First-principles data

[r2SCAN+rVV10] In4AsP3 in No. 38: density = 4.98 g/cm³, energy above competing phases = 4 meV/atom, cohesive energy = 3.39 eV/atom
[r2SCAN+rVV10] Bi13Sb2 in P-3m1: density = 9.63 g/cm³, energy above competing phases = 59 meV/atom, cohesive energy = 2.52 eV/atom, states at Fermi level = 0.57 per eV per atom
[r2SCAN+rVV10] Ba2Ge4Te3Se7 in No. 46: density = 5.00 g/cm³, energy above competing phases = 49 meV/atom, cohesive energy = 3.70 eV/atom
[r²SCAN] Nb6C5O2 in No. 166: density = 7.19 g/cm³, cohesive energy = 7.42 eV/atom, states at Fermi level = 0.265 per eV per atom
[r2SCAN+rVV10] Na2SeO4 in No. 70: density = 3.32 g/cm³, energy above competing phases = -132 meV/atom, cohesive energy = 3.86 eV/atom; vs experimental value: density 3.21 g/cm³ (290 K)
[r²SCAN] scandium ruthenium nitride Sc3RuN in No. 221: density = 5.10 g/cm³, energy above competing phases = 207 meV/atom, cohesive energy = 5.60 eV/atom, states at Fermi level = 0.64 per eV per atom
[GGA-PBEsol] scandium magnesium nitride Sc2Mg12N3 in No. 166: density = 2.24 g/cm³, energy above competing phases = 25 meV/atom, states at Fermi level = 0.28 per eV per atom
[r²SCAN] Cd2In4Bi in P-1: density = 7.85 g/cm³, cohesive energy = 1.97 eV/atom, states at Fermi level = 0.387 per eV per atom
[r²SCAN] strontium iridium oxide SrIr2O6 in No. 162: density = 7.46 g/cm³, energy above competing phases = 13 meV/atom, cohesive energy = 5.08 eV/atom
[r2SCAN+rVV10] palladium telluride PdTe3 in No. 166: density = 7.91 g/cm³, energy above competing phases = 100 meV/atom, cohesive energy = 3.15 eV/atom, states at Fermi level = 0.55 per eV per atom
[r²SCAN] rhodium silicide Rh5Si3 in No. 55: density = 9.41 g/cm³, energy above competing phases = 42 meV/atom, cohesive energy = 5.93 eV/atom, states at Fermi level = 0.51 per eV per atom; vs experimental value: density 9.47 g/cm³ (Rh5Ge3 type)
[r²SCAN] calcium aluminum oxide CaAl2O4 in No. 11: density = 3.49 g/cm³, energy above competing phases = 12 meV/atom, cohesive energy = 6.26 eV/atom; vs experimental value: CaAl2O4 (phase not stated): density 2.981 g/cm³ (298 K, monoclinic)
[r²SCAN] hexagonal WSi2: density = 9.96 g/cm³, cohesive energy = 6.01 eV/atom; vs experimental value: density 10.12 g/cm³ (CrSi2 type (C40), X-ray density)
[r2SCAN+rVV10] C2HN3 in P63/mcm: density = 1.64 g/cm³, energy above competing phases = 90 meV/atom, cohesive energy = 5.38 eV/atom
[r²SCAN] Co2SiO4 in Fd-3m: density = 5.18 g/cm³, cohesive energy = 5.53 eV/atom; vs experimental value: density 5.174 g/cm³ (spinel, from X-ray cell)
[r²SCAN] Ag2Ge2Sb2Se5S in Pc: density = 5.62 g/cm³
[r²SCAN] Cs4HgGa12Sb6P4 in No. 121: density = 5.67 g/cm³, energy above competing phases = 68 meV/atom, cohesive energy = 2.80 eV/atom
[r²SCAN] CaYTe2 in P4/mmm: density = 5.24 g/cm³, energy above competing phases = 35 meV/atom, cohesive energy = 4.39 eV/atom, states at Fermi level = 0.34 per eV per atom
[r²SCAN] cesium magnesium chloride Cs2MgCl4 in No. 227: density = 2.73 g/cm³, energy above competing phases = 105 meV/atom, cohesive energy = 3.35 eV/atom
[r²SCAN] Bi2Ti2O7 in P21: density = 7.38 g/cm³, energy above competing phases = 19 meV/atom, cohesive energy = 5.49 eV/atom
[r²SCAN] Hf2Co2SnSb in P-4m2: density = 10.68 g/cm³, energy above competing phases = 36 meV/atom, cohesive energy = 5.17 eV/atom, states at Fermi level = 1.04 per eV per atom
[r²SCAN] sodium magnesium indium sulfide NaMg6InS8 in No. 225: density = 3.07 g/cm³, energy above competing phases = 25 meV/atom, cohesive energy = 3.84 eV/atom
[r²SCAN] AgAlO2 in P63/mmc: density = 6.29 g/cm³, energy above competing phases = -59 meV/atom, cohesive energy = 5.22 eV/atom
[r²SCAN] Be3Mo2N4 in P-6m2: density = 6.11 g/cm³, energy above competing phases = 188 meV/atom, cohesive energy = 5.40 eV/atom, states at Fermi level = 0.41 per eV per atom
[r2SCANh] Cu5ZnPt2O8 in Immm: density = 8.25 g/cm³, energy above competing phases = 19 meV/atom
[r²SCAN] BeGeO3 in No. 39: density = 3.76 g/cm³, energy above competing phases = 55 meV/atom, cohesive energy = 5.48 eV/atom
[r2SCAN+U] copper palladium oxide CuPdO2 in No. 131: density = 7.19 g/cm³
[r²SCAN] titanium tin oxide Ti3Sn11O7 in No. 4: density = 5.29 g/cm³, energy above competing phases = 68 meV/atom, cohesive energy = 4.82 eV/atom, states at Fermi level = 0.00 per eV per atom
[r²SCAN] Zn2Ge5N8 in No. 31: density = 5.75 g/cm³, energy above competing phases = 74 meV/atom, cohesive energy = 4.23 eV/atom
[r2SCAN+rVV10] Sn2TeSe in No. 14: density = 6.14 g/cm³, energy above competing phases = 22 meV/atom, cohesive energy = 3.39 eV/atom
[GGA-PBEsol] intermetallic Mg2HfRh2Ag in No. 123: density = 9.07 g/cm³, energy above competing phases = 30 meV/atom, states at Fermi level = 0.36 per eV per atom
[r2SCAN+U] CaAgNiReO6 in No. 4: density = 7.15 g/cm³, energy above competing phases = 49 meV/atom